Simulation summary

At the HSEsol level, a (010)-oriented surface of Sn2ZnNiPt2La3 (No. 38) (19.4 Å film) shows a calculated energy band gap of 0.00 eV.
According to HSE12s, Sc4Sb3AsO12 (No. 160) (remark: doubtful: it includes the strain energy of another functional's geometry) has an excess enthalpy over a mechanical mixture of R3m ScAsO3 and R3m ScSbO3 of 2.355 meV/atom.
At the MACE-MPA-0 (machine-learned potential) level, a neutral Hf vacancy (site 1 of 2) in Hf4In2ScN7 (No. 12) (28-atom cell, from the pure elements) shows a defect formation enthalpy ΔH_f of 1.46 eV.
According to hybrid DFT (HSE06), Zn-site Li in ZnIr2Hf (No. 225) (1 in 8) (remark: doubtful) has an electronic DOS in a window of about ±0.4 eV centered on the Fermi energy of 0.134 states/eV per atom.
At the hybrid DFT (HSE06) level, the (010) surface of Mg2Cd2STe3 (Cm) (11.1 Å film) shows an E_surf of 0.29 J m⁻².
According to vdW-DF, P substituting for N in Sr2RhPtN (P4/mmm) (1 in 6) has an electronic DOS in a window of about ±0.4 eV centered on the Fermi energy of 0.398 states/eV per atom.
According to hybrid DFT (HSE06), a (010)-oriented surface of NbTa4Ti2 (No. 2) (18.3 Å film) has a work function φ of 4.01 eV.
According to PET-OMat-S (machine-learned potential), Au2YMg (No. 123) has a minimum optical phonon frequency ω_min at the Γ point (imaginary modes negative) of 55.64 cm^-1.
At the r²SCAN+D3(BJ) level, MoV (No. 227) shows an electronic DOS in a window of about ±0.4 eV centered on the Fermi energy of 0.846 states/eV per atom.
According to HSE06+D3(BJ), Ti-site Al in 1T-TiTe2 (No. 164) (1 in 9) (remark: doubtful: it includes the strain energy of another functional's geometry) has an energy of substitution of 1.73 eV.
According to DFT (r2SCAN), a (001)-oriented surface of Ca2BN2F (No. 62) (9.9 Å film) has an E_surf of 0.88 J m⁻².
According to HSE06+D3(BJ), Sn2Ge2SSe7 (No. 1) has a calculated widest band gap in the vicinity of the Fermi level of 0.727 eV and a calculated occupied-unoccupied gap of 0.727 eV.
At the hybrid DFT (HSE06) level, a neutral B vacancy (site 2 of 2) in La3B4 (No. 71) (35-atom cell, B-rich) (remark: doubtful: it includes the strain energy of another functional's geometry) shows a defect formation enthalpy ΔH_f of 3.13 eV.
According to DFT (PBEsol), a neutral Ca vacancy in Ba3Ca (Fm-3m) (32-atom cell, Ba-rich) has a defect formation enthalpy ΔH_f of 1.07 eV.
At the SCAN+rVV10 level, a (010)-oriented surface of ordered K0.5Na0.5C (No. 62) (5.4 Å film) (remark: doubtful: it includes the strain energy of another functional's geometry) shows an E_surf of 0.47 J m⁻².
At the PBEsol+DMFT level, Ni-site Ag (site 2 of 2) in SnZnNi6 (No. 187) (1 in 18) shows a maximum long-time d-shell magnetic moment in the paramagnetic phase of 0.171 μB and a maximum instantaneous local moment of a d shell of 0.990 μB.